optB88-vdW//rev-vdW-DF2 gives the reaction Ti(CH3CH(CH3)O)2* + H* → Ti(CH3CH(CH3)O)* + CH3CH(CH3)OH* on Si-terminated C54-TiSi2(111) (remark: this method puts whole depositions too far uphill) a reaction energy (each species adsorbed separately) of 1.00 eV.

LAK ΔSCF on r²SCAN geometries gives an In atom (with a share of the trapped electrons; neighbours O at 2.07, 2.19, 2.19, 2.23 and 2.41 Å; nearest metal In at 2.84 Å; 3.82 Å from the defect) at an O vacancy holding one H (charge -1; as H on metal; the missing O was bonded to 2 In and 1 Zn; nearest metals In at 1.9 Å, In at 2.0 Å, In at 2.6 Å, Ga at 3.2 Å and Ga at 3.3 Å) in non-crystalline InGaZnO4 formed by cooling at 270 kelvin per picosecond (remark: not checked against measurements; a learned potential made the glass; metals trap two of the electrons, and in HSE06 such forms are almost never as stable as charge +1; includes a lasting rearrangement of the glass; without the cell's charged background, about 0.2 eV higher per unit of positive charge) a core-level In 3d binding-energy shift (relative to its element's mean in the defect-free film) of -0.59 eV.

r²SCAN+rVV10 gives the reaction Si-O + H2 → Si-H + H-O of one molecule with one Si-O bond in porous methylated silica glass (SiCOH) containing two CH3 groups per three Si (modeled by Si27C18O45H54) (at one 1.64 Å bond picked for a low transition state and for a low product, with the attacked Si bonded to 3 O and 1 C, and the leaving O to 2 Si at an angle of 128° to the bond, with the molecule beside it, before it reacts) (remark: the glass is a bond-switching model) a distance from the attacked Si to the leaving O of 1.65 Å, a distance from the attacked Si to the molecule's attacking H of 3.55 Å, a distance from the molecule's attacking H to the transferred H of 0.74 Å and a distance from the leaving O to the transferred H of 2.38 Å.

rev-vdW-DF2 with HSE06 band edges gives Y replacing Si in 3C-SiC [F-43m] (atoms exchanged with reservoirs of the pure elements) (remark: not converged with the cell's size; not checked against measurements) a formation energy with Fermi level in mid gap of 4.44 eV and a most stable charge with Fermi level in mid gap of -1 e.

scalar-relativistic PBE0 predicts that an isolated neutral Ar–Lu atom pair (vs. E_cm, classical scattering on the repulsive part of V(r), lowest state found) (remark: not checked against measurements) has a momentum-transfer cross section (at 100 eV) of 4.32 Å², a momentum-transfer cross section (at 300 eV) of 2.58 Å², a momentum-transfer cross section (at 1000 eV) of 1.36 Å² and a momentum-transfer cross section (at 3000 eV) of 0.706 Å².

LDA predicts that wurtzite Al0.67Sc0.33N doped with 8.33% Y on the cation sites ((0001) growth plane, -2% biaxial strain, disorder represented by a single quasi-random Al28Sc16Y4N48 supercell) (remark: not checked against measurements) has a lattice constant a of 3.244 Å and a lattice constant c of 5.075 Å.

HSE06-D3(BJ)//r²SCAN+rVV10 with a ωB97M-V cluster correction gives the etch step (*Si)(*SiH)2SiH + NH3(g) → (*SiH)2SiH(NH2) + *SiH (NH3 breaking the Si-Si back bond) on H-terminated Si(110) (one H per surface Si atom) (simulation cell of 1.25 nm²) (remark: r2SCAN+rVV10 missed its lab check on barriers) an activation barrier (from the adsorbed state) of 1.30 eV, a transition-state energy (relative to the separated reactants) of 1.15 eV, a reverse barrier of 0.99 eV and an overall barrier (largest rise from any state to a later one) of 1.30 eV.

HSE06 predicts that N on O's site next to interstitial F in bixbyite In2O3 [Ia-3] (charge -1, spin 1/2, about C1 symmetry, nucleus: O with 4 In at 2.13 to 2.23 Å, 2.87 Å from the atom with the most spin) (remark: a lower, rearranged state exists) has an isotropic ¹⁷O hyperfine coupling a of -9.80 MHz, an axial ¹⁷O hyperfine coupling b (A∥ = a + 2b) of -7.36 MHz, a quadrupole coupling eQVzz/h of ¹⁷O of 2.48 MHz, a field-gradient asymmetry η of 0.88, a net spin on the atom (in its Voronoi cell) of 0.038 electrons and a net s spin on the atom (in its PAW sphere) of 0.002 electrons.

HISS predicts that an O vacancy with 2 N in place of 2 O beside it near the interface of amorphous Al2O3 on amorphous InGaZnO4 (at a depth of 2.0 Å in amorphous Al2O3 from interface 1) (remark: one site in one model; one charge is only metastable; the glass itself may hold the carrier; includes a wider rearrangement of the stack; the same calculation in HSE06 missed its lab check) has a transition level above valence band of amorphous InGaZnO4 (+1/0) of 3.73 eV.

r²SCAN-D4//ωB97X-D3(BJ) predicts that gaseous InCl3(OH2) (name: aquatrichloroindium) (remark: not checked against measurements) has a vertical ionization energy of 10.54 eV, an adiabatic ionization energy of 10.09 eV, a vertical electron affinity of 0.67 eV, an adiabatic electron affinity (the anion is in loosely held pieces) of 2.11 eV and an anion vertical detachment energy (the anion is in loosely held pieces) of 3.86 eV.

PBE0-D3(BJ)/SMD//B3LYP-D4 gives the aqueous-phase reaction of HF and H3O⁺ with the Si cluster model Si(SiH3)F2-SiH3 that breaks the Si–Si bond (extra explicit H2O: 3, etchant: 1 mol/L, preassociated, mechanism: associative) (remark: this method missed its lab check) a Gibbs energy barrier at 25 °C (largest rise from the reactants or any minimum reached first) of 114.3 kJ/mol and a log10 of the Eyring rate per bond in s⁻¹ (25 °C, 1 mol/L of preassociated etchant) of -7.2.

transition-state theory on r²SCAN+rVV10 predicts that the reaction Hf(NMe2)4 → Hf(NMe2)3* + NMe2* (Hf(NMe2)4 = tetrakis(dimethylamido)hafnium) at a full inhibitor layer of diethyl sulfide (bound by Et2S → C2H5S* + C2H5*; 2.5 per nm²) on bare Ru(0001) slab (surface cell area 1.57 nm², p = 10 Pa) (remark: not checked against measurements; an unconfirmed saddle; the inhibitors move aside, over an unknown barrier; with estimated vibrations) has a log10 of the prefactor of the reaction from the adsorbed state in s⁻¹ (250 °C) of 8.6 and a log10 of the rate constant of the reaction from the adsorbed state in s⁻¹ (250 °C) of -4.4.